First-principles data

[r2SCAN+rVV10] Li₄Co₇O₁₆ (P2₁, monoclinic): theoretical energy gap = 0.1 eV
[r2SCAN+rVV10] C₂H₁₂B₂N₂ (P2₁/c, monoclinic): theoretical energy gap = 6.6 eV
[PBEsol] B6As5Sb (Pm): theoretical energy gap = 0.8 eV
[r²SCAN] PbTiAs₂O₈ (C2/m, monoclinic): theoretical energy gap = 2.7 eV
[HSE06] ordered ScHf₀.₅Zr₁.₅Zn₃ (I4mm, tetragonal), +2% biaxial strain in the (001) plane: theoretical energy gap = 0.0 eV
[HSE06+D3(BJ)] Ti5S4Se6 (C2/m), on the lattice of Hf5S4Se6: theoretical energy gap = 0.8 eV
[PBEsol+DMFT] FeIr₂Co (Pmmn, orthorhombic), -1% biaxial strain in the (001) plane: theoretical energy gap = 0.0 eV
[TASK] InAlTe2 (I4/mcm): theoretical energy gap = 0.6 eV